At the PBE level, fcc silver(111) (4.7 Å slab) (remark: doubtful) shows a density of electronic states g(E) within roughly 0.2 eV on either side of the Fermi level of 0.299 states/eV per atom.
At the PBE level, ordered Si<sub>0.5</sub>Sn<sub>0.5</sub> (P6<sub>3</sub>/mmc, hexagonal) (remark: doubtful: it includes the strain energy of another functional's geometry) shows an E<sub>form</sub> of 0.40 eV atom⁻¹.
At the rSCAN level, TiCrN<sub>2</sub> (P4/mmm, tetragonal) shows a density of electronic states g(E) within roughly 0.4 eV on either side of the Fermi level of 0.311 states/eV per atom, a spin polarization near the Fermi level of -18.52 % and a largest on-site spin moment of 2.662 μ_B.
According to PBE, a Se atom occupying a Sb lattice site (SeSb) in ordered Ga<sub>0.5</sub>Al<sub>0.5</sub>As<sub>0.75</sub>Sb<sub>0.25</sub> (Pmm2, orthorhombic) (1 out of 4) (remark: doubtful: it includes the strain energy of another functional's geometry) has an energy of substitution of -0.37 eV.